compound & symmetry & case & functional & remark & most stable charge state at the dislocation core with the Fermi level at mid-gap [e] & thermodynamically stable defect charge state in bulk, midgap Fermi level [e] \\
\hline
SiC & P63mc & interstitial Li at the Si core of the basal 90° Shockley partial, 4H polytype, Burgers vector 1/3⟨1-100⟩, line along ⟨11-20⟩, glide plane (0001), core structure: glide set, with the double-period reconstruction, one defect per 12.3 Å of line & HSE06 on r²SCAN geometries & not checked against measurements & 1 & 1 \\